{"compound": "ThNi2Ge2", "space_group": "I4/mmm", "system": "+0.75% biaxial strain in the (001) plane", "method": "SevenNet-l3i5 (machine-learned potential)", "V/N [Å³/atom]": 17.1}
{"compound": "SiSn", "space_group": "Fm3̄m", "method": "PET-OMat-S (machine-learned potential)", "Hill-averaged shear modulus GH [GPa]": 17.71, "Young's modulus (Voigt–Reuss–Hill average) [GPa]": 47.31, "energy relative to the R3̄m phase [meV per atom]": 118.7, "VRH Poisson's ratio": 0.336, "isotropic aggregate VP [km s⁻¹]": 3.653, "polycrystalline transverse sound velocity [km s⁻¹]": 1.815}
{"compound": "In₂GaAlO₆", "space_group": "R3", "system": "+2% uniaxial strain along [0001]", "method": "revPBE", "hole effective mass (harmonic mean over directions) [mₑ]": 1.642}
{"compound": "PbSi7C8", "space_group": "R3m", "method": "DFT-PBEsol", "density [g cm⁻³]": 4.634, "average nearest-neighbor distance [Å]": 1.897, "cell length a [Å]": 3.153, "lattice parameter c [Å]": 62.42, "average Pb-site bond length (4 nearest neighbors) [Å]": 2.157}
{"compound": "Y₃Si₆N₁₁", "space_group": "P4bm", "system": "at 3 GPa", "method": "HSE06@PBE", "computed energy band gap [eV]": 4.43}
{"compound": "In₃BP₄", "space_group": "P4̄3m", "method": "DFT-PBE", "V/N [Å³/atom]": 22.0}
{"compound": "Sc₄GaN₅", "space_group": "R3̄m", "method": "PET-MAD-S 1.6 (machine-learned potential)", "ΔEf [eV/atom]": -1.82}
{"compound": "Cr3Si", "space_group": "Fm-3m", "method": "DFT-PBE", "remark": "doubtful", "ΔEf [eV/atom]": -0.16, "experiment": "Cr3Si (Pm-3n): formation enthalpy -138 kJ/mol (298 K)"}
{"compound": "CdHgBeTe3", "space_group": "P3m1", "system": "-0.75% uniaxial strain along [1-100]", "method": "DFT-PBE", "V/N [Å³/atom]": 31.5}
{"compound": "Ba₃ZrTi₂O₉", "space_group": "P4mm", "system": "-2% biaxial strain in the (001) plane", "method": "DFT-PBEsol", "E_strain [meV per atom]": 8.958, "mean in-plane stress σ∥ (positive = tensile) [GPa]": -5.180}
{"compound": "InCuSnBi", "space_group": "P3m1", "method": "PET-OMat-S (machine-learned potential)", "elastic stiffness c44 [GPa]": 14.97, "VRH Poisson's ratio": 0.393, "isotropic aggregate VP [km s⁻¹]": 2.496, "polycrystalline transverse sound velocity [km s⁻¹]": 1.048, "elastic Debye temperature θD [K]": 119.2}
{"compound": "Pb2NbRuO6", "space_group": "P4/mmm", "method": "DFT-PBE", "V/N [Å³/atom]": 13.2}